DFT results

## Mo(110) on Sc2Si2O7(111) (thortveitite structure)
r²SCAN+rVV10 results
interfacial distance: 1.52 Å

## wurtzite-structured BeO (10−10)–Ni (111) interface
r²SCAN+rVV10 results
interfacial distance: 2.14 Å